When ZrPt2Zn (space group Pmmn) is calculated with r²SCAN, the absorption cross section per unit volume of a small sphere in water from 400 to 700 nm is 13 μm²/μm³ and the absorption cross section per unit volume of a small sphere in water from 700 to 1350 nm is 4.8 μm²/μm³.